According to r2SCAN+rVV10, the reaction O-H* + SnBr4 → O-SnBr3* + HBr (first ligand exchange) on hydroxyl-covered β-Ga2O3(010) surface bearing 5.8 terminal and 5.8 bridging OH groups nm⁻² (1.37 nm² cell) (remark: not checked against measurements) has an adsorption energy of the reactant before it reacts (negative values mean binding) of -1.71 eV, a reaction energy with both reactants and products at infinite separation of -0.03 eV, an energy of the separated products relative to the separated reactants, at the best site found of -0.95 eV, an E(adsorbed products) − E(separated reactants), before desorption of -0.49 eV and an energy of desorption of the gaseous product of 0.46 eV. At the harmonic transition-state theory on r2SCAN+rVV10//rev-vdW-DF2 level, the reaction AlF3* → AlF2* + F* on Ir(111) (remark: the same calculation in rev-vdW-DF2 missed its lab check on barriers) shows a lg(k_fwd/s⁻¹) at 200 °C of 0.8, a lg(k_fwd/s⁻¹) at 300 °C of 2.9, a lg(k_fwd/s⁻¹) at 400 °C of 4.4, a log10 of the reverse reaction rate per site in s⁻¹ at unit coverages and 300 °C of 12.1 and a log10 of the reactive sticking coefficient at 300 °C of -0.1. At the r2SCAN on r2SCAN+rVV10 geometries level, a surface Rh atom (bonded to 9 Rh, and to C of the adsorbate; 0.1 Å above the adsorbate-free surface's top heavy atom; one of 3 alike) beside reacted COS (split into CO (on Rh) and S (on Rh)) on bare Rh(111) (coverage 1.01 per nm²) (remark: other products may be lower) shows a net Bader charge of the rhodium atom in the ground state of 0.05 e, a Bader charge of Rh with the core hole (hole charge included) of -0.08 e and a range of initial-state Rh 3d5/2 core-level shifts among like atoms (max − min) of 0.11 eV. At the optB88-vdW//rev-vdW-DF2 level, COH* → CO* + H* on the Si-terminated (10-11) surface of hexagonal MoSi2 (remark: the same calculation in rev-vdW-DF2 missed its lab check) shows an intrinsic activation energy of the surface step, from the adsorbed reactant of 0.78 eV. According to RPBE + defect scattering theory, rhodium silicide (RhSi) (#62) (remark: not checked against measurements; this defect holds the excess only above a site fraction of about 5e-07 at 400 °C; only the initial slope, as a whole at.% may add far less) has a ρ0 per at.% excess Rh (dilute limit, Rh_Si antisites) of 282 uOhm cm. At the ωB97M-V//r2SCAN+rVV10 level, HfCl4 adsorbed on OH-terminated amorphous Ta2O5 (4.7 OH nm⁻²) (1.27 nm² cell) (remark: not checked against measurements; one patch of a glass that a learned potential made; the slab has a lower form) shows a molecular ΔE_ads (negative for binding) of -2.36 eV. At the CCSD(T)//ωB97X-D3(BJ) level, the vapor-phase ligand metathesis of TaCl5 with AlH3 giving TaHCl4 and AlH2Cl (remark: not checked against measurements) shows a molar reaction enthalpy ΔrH at T = 298 K of -43.9 kJ mol⁻¹. According to rev-vdW-DF2//r2SCAN+rVV10, the reaction BH2* → BH* + H* (decomposition of an adsorbed fragment; the group's H moves to a surface C atom that is bonded to its site) at two bonded surface atoms (Si-BH2 and bare C) on otherwise H-terminated 4H-SiC(11-20) (1.07 nm² cell) (remark: not checked against measurements; other bonds change too; the initial surface has a lower form; the surface rearranged as it relaxed) has a reaction energy (ΔE_rxn) of -0.01 eV. At the HSE level, Hf3Ir5B2 (#127) (r2SCAN structure) shows a ballistic-limit conductance per cross-sectional area, current crossing the (001) plane of 0.909 ×10¹⁵ S/m², a ballistic-limit conductance per cross-sectional area, current crossing the (100) plane of 0.0610 ×10¹⁵ S/m², a ballistic-limit conductance per cross-sectional area, current crossing the (110) plane of 0.0590 ×10¹⁵ S/m², a ballistic-limit conductance per cross-sectional area, current crossing the (101) plane of 0.853 ×10¹⁵ S/m² and a ballistic-limit conductance per cross-sectional area, current crossing the (111) plane of 0.807 ×10¹⁵ S/m². At the r2SCAN+rVV10 level, wurtzite Al0.67Sc0.33N with Mg on 12.5% of the cation sites and compensating vacancies on 4.17% of the N sites (stress-free, one quasi-random Al26Sc16Mg6N46 cell, single domain) (remark: not checked against measurements) shows a C11 of 261 GPa, a C12 of 134 GPa, a C13 of 118 GPa, a C33 of 155 GPa and a C44 of 95 GPa. According to LAK on r2SCAN geometries, an O atom (bonded to 2 Ga and 1 Zn; 2.78 Å from the defect) at an O vacancy holding one H (charge +1; as H on metal; the missing O was bonded to 2 Ga and 1 Zn; nearest metals Ga at 1.8 Å, Zn at 2.0 Å, Ga at 2.8 Å, Zn at 3.2 Å and In at 3.3 Å) in amorphous InGaZnO4 (remark: such values missed their lab check; a learned potential made the glass) has a ¹⁷O QCC (C_Q) of 4.72 MHz. According to transition-state theory with Eckart tunneling on ωB97M-V//ωB97X-D3(BJ), the vapor-phase ligand metathesis of Ga(CH3)3 with SiH(CH3)3 giving GaH(CH3)2 and Si(CH3)4 (remark: not checked against measurements) has a base-10 logarithm of the high-pressure-limit probability of reaction per collision at 100 °C of -22.9, a base-10 logarithm of the high-pressure-limit probability of reaction per collision at 200 °C of -19.3, a base-10 logarithm of the high-pressure-limit probability of reaction per collision at 300 °C of -17.0 and a base-10 logarithm of the high-pressure-limit probability of reaction per collision at 400 °C of -15.4.